Relaxed structures from a DFT study of Si on Hf's site next to Si on Hf's site in HfO2 (Pca21)

They can include metastable forms, forms that only their symmetry keeps from distorting, and reference structures, such as a clean host or a free molecule. Many lattices were held, and may come from another functional. Learned potentials proposed many of the starting structures, and made any amorphous part.

A supercell with the defect (30 Hf, 64 O and 2 Si atoms, charge -2), relaxed in r2SCAN:
96
Lattice="10.4922 0 0 0 5.0301 10.1176 5.2461 -10.0602 0" pbc="T T T"
Hf 10.692 -8.921 0.041
Hf 13.303 -6.204 0.008
Hf 5.429 -3.866 0.048
Hf 2.813 -1.153 0.049
Hf 8.057 -1.181 0.035
O 6.713 -5.183 1.245
O 9.314 -4.853 1.243
O 1.384 -0.165 1.202
O 9.282 0.226 1.226
O 11.888 -5.245 1.282
O 4.03 -4.854 1.29
O 6.654 -0.2 1.288
O 4.055 0.161 1.272
O 5.959 -7.861 1.726
O 8.642 -7.242 1.691
O 11.193 -7.907 1.814
O 13.807 -7.198 1.839
O 8.563 -2.171 1.817
O 5.935 -2.858 1.856
O 11.175 -2.887 1.862
O 3.327 -2.156 1.861
Hf 10.326 -6.211 2.512
Hf 12.924 -3.858 2.535
Hf 7.714 -3.84 2.529
Hf 5.057 -6.288 2.648
Hf 5.078 -1.159 2.563
Hf 10.348 -1.134 2.571
Hf 2.388 1.184 2.576
Hf 7.727 1.163 2.555
O 1.417 -0.401 3.652
O 8.965 0.008 3.651
O 6.464 -5.151 3.776
O 11.727 -5.249 3.79
O 9.098 -4.835 3.77
O 3.836 -4.739 3.805
O 6.439 -0.19 3.819
O 3.89 0.267 3.81
O 7.201 -7.748 4.145
O 9.817 -7.153 4.379
O 14.977 -7.075 4.359
O 7.171 -2.85 4.379
O 9.808 -2.181 4.42
O 4.542 -2.122 4.386
O 7.157 2.148 4.371
O 12.42 -2.922 4.458
Hf 7.994 -6.219 5.01
Hf 5.382 -3.861 5.034
Hf 10.66 -3.906 5.033
Hf 2.774 -1.122 5.019
Hf 8.052 -1.127 5.033
Hf 13.328 -6.218 5.056
Hf 5.407 1.18 5.056
O 12.017 0.084 6.204
O 9.069 0.471 6.166
O 6.546 -5.346 6.315
O 11.845 -5.21 6.344
O 9.211 -4.814 6.321
O 14.487 -4.809 6.336
O 6.618 -0.231 6.339
O 4.05 0.184 6.351
O 5.947 -2.909 6.869
O 3.261 -2.138 6.919
Si 10.517 0.26 6.883
O 5.884 2.168 6.904
O 3.224 2.893 6.888
O 11.091 -2.946 7.009
O 8.597 -2.175 6.959
O 8.495 2.948 6.988
O 10.94 1.781 7.478
Hf 10.297 -6.172 7.59
Hf 15.491 -6.246 7.628
Hf 7.624 -3.956 7.573
Hf 12.948 -3.866 7.603
Hf 5.078 -1.198 7.577
Hf 7.627 1.181 7.602
Si 10.083 -1.818 7.652
Hf 2.587 1.162 7.702
O 6.472 -5.244 8.821
O 14.346 -4.86 8.82
O 11.699 -5.238 8.871
O 9.086 -4.824 8.857
O 6.46 -0.199 8.855
O 11.891 -0.186 8.909
O 3.945 0.192 8.883
O 9.039 0.303 8.882
O 7.186 -2.855 9.345
O 9.84 -2.18 9.258
O 4.539 -2.185 9.374
O 7.142 2.183 9.443
O 4.547 2.86 9.393
O 12.447 -2.924 9.466
O 2.002 2.171 9.524
O 9.821 2.938 9.527
Hf 5.433 -3.86 10.098
Hf 8.042 -1.13 10.1
Hf 10.704 1.152 10.061

A supercell with the defect (30 Hf, 64 O and 2 Si atoms, charge -2), relaxed in HSE06:
96
Lattice="10.4922 0 0 0 5.0301 10.1176 5.2461 -10.0602 0" pbc="T T T"
Hf 10.697 -8.92 0.046
Hf 13.303 -6.203 0.012
Hf 5.432 -3.865 0.048
Hf 8.059 -1.189 0.044
Hf 2.816 -1.156 0.058
O 6.732 -5.165 1.239
O 9.331 -4.865 1.244
O 1.403 -0.147 1.202
O 9.3 0.211 1.23
O 11.904 -5.235 1.29
O 4.043 -4.863 1.291
O 6.671 -0.186 1.29
O 4.075 0.147 1.271
O 5.967 -7.849 1.721
O 8.651 -7.249 1.681
O 11.202 -7.897 1.803
O 13.816 -7.211 1.821
O 5.943 -2.846 1.841
O 8.571 -2.183 1.809
O 11.185 -2.876 1.851
O 3.334 -2.163 1.853
Hf 10.328 -6.214 2.516
Hf 12.923 -3.852 2.545
Hf 7.712 -3.835 2.537
Hf 5.081 -1.163 2.568
Hf 10.351 -1.137 2.582
Hf 2.392 1.193 2.582
Hf 7.728 1.168 2.561
Hf 5.051 -6.289 2.652
O 8.95 -0.007 3.647
O 1.415 -0.391 3.653
O 11.714 -5.239 3.794
O 6.45 -5.141 3.776
O 9.088 -4.842 3.772
O 3.824 -4.743 3.812
O 6.429 -0.181 3.822
O 3.882 0.261 3.812
O 7.197 -7.729 4.131
O 14.954 -7.081 4.337
O 9.81 -7.162 4.367
O 12.408 -2.913 4.448
O 7.16 -2.84 4.366
O 9.8 -2.19 4.41
O 4.531 -2.13 4.374
O 7.146 2.155 4.36
Hf 7.996 -6.22 5.014
Hf 5.377 -3.859 5.039
Hf 10.657 -3.905 5.04
Hf 2.77 -1.121 5.02
Hf 8.048 -1.13 5.035
Hf 13.325 -6.222 5.061
Hf 5.403 1.183 5.06
O 12.02 0.074 6.221
O 9.076 0.454 6.175
O 6.554 -5.342 6.318
O 11.852 -5.202 6.347
O 9.217 -4.825 6.325
O 14.495 -4.819 6.339
O 6.623 -0.223 6.339
O 4.055 0.175 6.352
O 5.953 -2.902 6.857
O 3.27 -2.151 6.907
O 8.603 -2.189 6.949
Si 10.521 0.254 6.903
O 5.893 2.175 6.893
O 3.231 2.879 6.874
O 11.094 -2.945 7.001
O 8.503 2.94 6.975
O 10.942 1.78 7.474
Hf 10.297 -6.177 7.597
Hf 15.485 -6.247 7.638
Hf 7.62 -3.956 7.583
Hf 12.948 -3.864 7.61
Hf 5.078 -1.202 7.579
Hf 7.631 1.181 7.604
Si 10.081 -1.829 7.651
Hf 2.586 1.164 7.71
O 6.455 -5.228 8.824
O 14.331 -4.872 8.824
O 11.686 -5.23 8.874
O 9.072 -4.839 8.859
O 6.456 -0.192 8.853
O 11.888 -0.173 8.92
O 3.939 0.185 8.883
O 9.038 0.298 8.884
O 7.18 -2.844 9.336
O 9.833 -2.196 9.251
O 4.533 -2.192 9.362
O 7.138 2.191 9.429
O 4.541 2.848 9.382
O 12.442 -2.914 9.455
O 1.995 2.186 9.51
O 9.814 2.93 9.517
Hf 5.433 -3.852 10.11
Hf 8.046 -1.128 10.103
Hf 10.707 1.156 10.068

A supercell with the defect (30 Hf, 64 O and 2 Si atoms, charge -2), relaxed in PBEsol:
96
Lattice="10.4922 0 0 0 5.0301 10.1176 5.2461 -10.0602 0" pbc="T T T"
Hf 10.696 -8.931 0.04
Hf 13.3 -6.204 0.001
Hf 5.43 -3.866 0.043
Hf 2.817 -1.151 0.049
Hf 8.059 -1.182 0.035
O 6.707 -5.187 1.248
O 9.308 -4.848 1.24
O 1.382 -0.167 1.208
O 9.281 0.229 1.232
O 11.884 -5.245 1.278
O 4.024 -4.851 1.29
O 6.654 -0.202 1.294
O 4.054 0.163 1.279
O 5.96 -7.862 1.723
O 8.64 -7.237 1.691
O 11.193 -7.91 1.811
O 13.804 -7.196 1.827
O 8.564 -2.168 1.817
O 5.934 -2.86 1.851
O 11.173 -2.888 1.861
O 3.328 -2.152 1.861
Hf 10.323 -6.211 2.506
Hf 12.921 -3.857 2.53
Hf 7.713 -3.841 2.524
Hf 5.054 -6.28 2.635
Hf 5.078 -1.16 2.565
Hf 10.346 -1.131 2.571
Hf 2.388 1.182 2.573
Hf 7.727 1.164 2.553
O 1.417 -0.4 3.657
O 8.967 0.011 3.657
O 11.732 -5.252 3.788
O 6.466 -5.153 3.777
O 9.101 -4.833 3.769
O 3.838 -4.732 3.806
O 6.441 -0.191 3.824
O 3.89 0.268 3.814
O 7.203 -7.75 4.143
O 14.974 -7.076 4.342
O 9.819 -7.15 4.373
O 7.169 -2.851 4.373
O 9.807 -2.181 4.418
O 4.542 -2.119 4.386
O 7.157 2.148 4.368
O 12.42 -2.922 4.454
Hf 7.996 -6.216 5.003
Hf 13.332 -6.215 5.049
Hf 5.385 -3.861 5.03
Hf 10.662 -3.908 5.027
Hf 2.774 -1.118 5.021
Hf 8.054 -1.128 5.034
Hf 5.408 1.181 5.053
O 12.021 0.087 6.218
O 9.067 0.467 6.177
O 6.544 -5.348 6.317
O 11.845 -5.217 6.344
O 9.21 -4.812 6.321
O 14.487 -4.808 6.337
O 6.615 -0.233 6.341
O 4.051 0.186 6.355
O 5.946 -2.914 6.867
O 3.261 -2.139 6.918
Si 10.516 0.257 6.931
O 5.884 2.166 6.902
O 3.228 2.898 6.882
O 11.092 -2.964 7.005
O 8.586 -2.182 6.956
O 8.498 2.947 6.981
O 10.948 1.8 7.494
Hf 10.296 -6.17 7.583
Hf 15.488 -6.239 7.629
Hf 7.622 -3.963 7.57
Hf 12.948 -3.871 7.599
Hf 5.076 -1.202 7.573
Hf 7.624 1.18 7.595
Si 10.08 -1.829 7.659
Hf 2.593 1.169 7.702
O 6.476 -5.25 8.828
O 14.348 -4.857 8.825
O 11.704 -5.246 8.874
O 9.09 -4.825 8.86
O 6.463 -0.201 8.857
O 11.877 -0.184 8.898
O 3.943 0.188 8.886
O 9.055 0.299 8.87
O 7.184 -2.857 9.344
O 9.832 -2.191 9.274
O 4.537 -2.184 9.372
O 7.148 2.176 9.443
O 4.548 2.859 9.387
O 12.443 -2.925 9.457
O 2.01 2.164 9.533
O 9.822 2.944 9.53
Hf 5.435 -3.86 10.096
Hf 8.043 -1.131 10.097
Hf 10.707 1.158 10.059

A supercell with the defect (30 Hf, 64 O and 2 Si atoms, charge -2), relaxed in RPBE:
96
Lattice="10.4922 0 0 0 5.0301 10.1176 5.2461 -10.0602 0" pbc="T T T"
Hf 10.69 -8.931 0.034
Hf 5.424 -3.868 0.048
Hf 2.813 -1.153 0.039
Hf 8.059 -1.177 0.023
O 9.288 -4.834 1.23
O 1.363 -0.186 1.202
O 9.26 0.247 1.22
O 11.864 -5.262 1.259
O 6.685 -5.211 1.251
O 4.008 -4.843 1.284
O 6.635 -0.221 1.281
O 4.029 0.18 1.272
O 5.941 -7.882 1.74
O 8.619 -7.224 1.715
O 11.175 -7.928 1.833
O 8.547 -2.148 1.837
O 13.786 -7.176 1.862
O 5.917 -2.88 1.881
O 11.155 -2.91 1.883
O 3.313 -2.142 1.878
Hf 10.318 -6.211 2.503
Hf 12.921 -3.865 2.519
Hf 7.714 -3.843 2.518
Hf 7.729 1.156 2.547
Hf 5.056 -6.289 2.648
Hf 5.072 -1.156 2.558
Hf 10.345 -1.128 2.561
Hf 2.377 1.179 2.579
O 1.415 -0.409 3.655
O 9.004 0.047 3.664
O 11.744 -5.266 3.778
O 6.483 -5.167 3.774
O 9.111 -4.826 3.761
O 3.852 -4.733 3.794
O 6.46 -0.206 3.813
O 3.899 0.275 3.806
O 7.193 -7.788 4.186
O 9.826 -7.141 4.396
O 15.011 -7.079 4.391
O 7.193 -2.865 4.402
O 9.824 -2.164 4.433
O 4.558 -2.105 4.409
O 7.171 2.135 4.387
O 12.44 -2.939 4.475
Hf 7.989 -6.226 5.001
Hf 13.337 -6.219 5.046
Hf 5.392 -3.859 5.025
Hf 10.662 -3.906 5.02
Hf 2.769 -1.122 5.02
Hf 8.071 -1.119 5.028
Hf 5.413 1.177 5.047
O 12.001 0.1 6.181
O 9.067 0.507 6.151
O 6.535 -5.354 6.308
O 11.834 -5.221 6.334
O 9.201 -4.797 6.31
O 14.476 -4.789 6.327
O 6.613 -0.242 6.334
O 4.04 0.199 6.345
O 5.932 -2.924 6.89
O 3.243 -2.114 6.943
Si 10.508 0.268 6.898
O 5.868 2.152 6.921
O 3.209 2.917 6.91
O 11.086 -2.946 7.02
O 8.582 -2.15 6.982
O 8.476 2.971 7.01
O 10.945 1.807 7.476
Hf 10.296 -6.167 7.577
Hf 15.497 -6.237 7.612
Hf 7.632 -3.955 7.56
Hf 12.946 -3.867 7.592
Hf 5.076 -1.197 7.57
Hf 7.626 1.182 7.593
Si 10.087 -1.797 7.667
Hf 2.586 1.162 7.684
O 6.497 -5.269 8.817
O 14.367 -4.84 8.814
O 11.718 -5.256 8.863
O 9.105 -4.806 8.851
O 6.47 -0.212 8.854
O 11.874 -0.213 8.867
O 3.949 0.203 8.877
O 9.064 0.298 8.851
O 9.853 -2.161 9.288
O 7.199 -2.874 9.364
O 4.552 -2.168 9.393
O 4.565 2.88 9.413
O 12.459 -2.943 9.484
O 7.163 2.157 9.469
O 9.84 2.955 9.545
O 2.023 2.136 9.552
Hf 10.703 1.149 10.048
Hf 5.435 -3.866 10.085
Hf 13.298 -1.174 10.113
Hf 8.036 -1.132 10.093
